| Formula | Space group | Case | Theory | Remark | Result |
|---|---|---|---|---|---|
| Zr₂PtGe₂ | C2/m | - | vdW-DF-cx | - | electronic density of states near the Fermi level (within about 0.2 eV) 0.469 states/eV per atom |
| MoPd₅ | - | (101̄0)-oriented film, about 8 Å thick ({11-20} on the underlying hexagonal axes), with Pt for the outermost Pd | PBEsol | - | electron work function 5.4 eV |
| PdZn₅ | Amm2 | - | LDA | - | electronic density of states near the Fermi level (within about 0.4 eV) 0.256 states/eV per atom |
| HfFeRhAl | - | (110)-oriented film, about 9 Å thick, with Tl for the outermost Al | r2SCAN | - | calculated band gap Eg 0.0 eV |
| MgCd₃Sn₂O₆ | Pm | neutral V_Sn (site 1 of 2), 24-atom cell | r2SCAN0+SOC | - | calculated largest gap near EF 1.839 eV; calculated energy gap between occupied and unoccupied states 1.839 eV |
| MgWRh₂ | P4/mmm | - | LDA | - | electronic density of states near the Fermi level (within about 0.4 eV) 0.611 states/eV per atom |
| Nb₂VAu₂ | I4/mmm | neutral Nb_Au, 25-atom cell | HSE06 | - | electronic density of states near the Fermi level (within about 0.4 eV) 0.576 states/eV per atom |
| In5NP3As | R3m | (11-20) surface, 8.1 Å film | TM | doubtful: it includes the strain energy of another functional's geometry | surface energy per unit area 0.5 J/m^2 |
| K₂RuF₂Cl₄ | C2/m | neutral Hᵢ, 36-atom cell | N12 | - | calculated energy gap between occupied and unoccupied states 0.000 eV |
| Cs₂SeF₂Cl₄ | I4/mmm | Sb_Se, 1 in 4 | r2SCAN | - | calculated largest gap near EF 1.275 eV; calculated energy gap between occupied and unoccupied states 0.523 eV |
| Ca₂AlNbO₆(010) surface | P2₁/c | 10.8 Å film | HSE06 | - | conduction band minimum below the vacuum level 2.4 eV |
| Zn₇Al | P6̄m2 | Hg_Zn (site 3 of 3), 1 in 21 | LDA | - | electronic density of states near the Fermi level (within about 0.4 eV) 0.213 states/eV per atom |